Calculated properties

| crystal | symmetry | method | result |
|---|---|---|---|
| C₆H₁₀FNO₄ | P-1 | r²SCAN+rVV10 | electron occupation of the 2p subshell per carbon atom 2.5; occupied C 2p band center relative to the valence band maximum -4.74 eV; electron occupation of the 1s subshell per hydrogen atom 0.6; occupied H 1s band center relative to the valence band maximum -4.98 eV; electron occupation of the 2p subshell per oxygen atom 4.6; occupied O 2p band center relative to the valence band maximum -3.12 eV |
| TaNb₁₄Ga | P4/mmm | r2SCAN | electron occupation of the 4p subshell per gallium atom 2.4; centroid of the occupied Ga 4p PDOS (EF = 0) -2.66 eV |
| ScZrMnCo3 | R3m | r2SCAN | electron occupation of the 3d subshell per cobalt atom 7.8; centroid of the occupied Co 3d PDOS (EF = 0) -2.33 eV |
| Pb₂OClF | Cmme | r2SCAN | electron occupation of the 3p subshell per chlorine atom 5.5; occupied Cl 3p band center relative to the valence band maximum -1.59 eV; electron occupation of the 2p subshell per fluorine atom 5.6; occupied F 2p band center relative to the valence band maximum -3.66 eV |